Calculated properties

At the hybrid DFT (HSE06) level, a phosphorus-on-oxygen substitution in wurtzite zinc monoxide (P63mc) (net spin 1 μB at charge +2 and 0 μB at charge +1) (remark: one charge is never the lowest (negative U); such values missed their lab check) shows a relaxation energy (charge +2, from the geometry of charge +1) of 0.86 eV, a Huang Rhys factor (charge +2, from the geometry of charge +1) of 49, an effective phonon energy (charge +2, along the +2/+1 configuration coordinate) of 14 meV, a relaxation energy (charge +1, from the geometry of charge +2) of 0.88 eV, a Huang Rhys factor (charge +1, from the geometry of charge +2) of 48 and an effective phonon energy (charge +1, along the +2/+1 configuration coordinate) of 15 meV.